First-principles data

We ran r²SCAN on Y4CON2 (I4/mmm) and found that its bulk elastic modulus is 155 GPa.

When orthorhombic Sn2Ni2VSc (Pmn21) is calculated with r²SCAN, the bulk elastic modulus is 125 GPa.

When orthorhombic Ga4CuNiSc2 (Amm2) is calculated with r²SCAN, the bulk elastic modulus is 114 GPa.

When tetragonal Al3GaAu4Y2 (P-4m2) is calculated with r²SCAN, the bulk elastic modulus is 112 GPa.

We ran r²SCAN on Ba3(PSe4)(PO4) (P-1) and found that its bulk elastic modulus is 36 GPa.

When hexagonal Hf5Si3N (P63/mcm) is calculated with r²SCAN, the bulk elastic modulus is 173 GPa.

We ran r²SCAN on MgMn3Rh4 (Pmmm) and found that its bulk elastic modulus is 163 GPa.

When triclinic Nb3InLiCl9 (P-1) is calculated with r²SCAN, the bulk elastic modulus is 22 GPa.

We ran r²SCAN on orthorhombic Pt2Hf (Cmcm) and found that its bulk elastic modulus is 216 GPa.

When cubic YSr2SbO6 (Fm-3m) is calculated with r²SCAN, the bulk elastic modulus is 147 GPa.

When tetragonal Rh2SrP4 (I4/mmm) is calculated with r²SCAN, the bulk elastic modulus is 125 GPa.

We ran r²SCAN on tetragonal NbHfO4 (I41md) and found that its bulk elastic modulus is 231 GPa.